Computed values

With PET-OMat-S+D3(BJ) (machine-learned potential), we obtain for Zn2Ge2P3Sb (C2) a bulk modulus B of 71 GPa. With GGA-PBEsol, we obtain for MoWSi<sub>4</sub> (Cmmm, orthorhombic) a bulk modulus B of 226 GPa. Calculations on SrHfAu<sub>2</sub>Ga<sub>2</sub> (P-6m2, hexagonal) with PET-OMat-S (machine-learned potential) yield a bulk modulus B of 73 GPa. Calculations on ZnHfN2 (I-42d) with PET-OMat-S (machine-learned potential) yield a bulk modulus B of 137 GPa.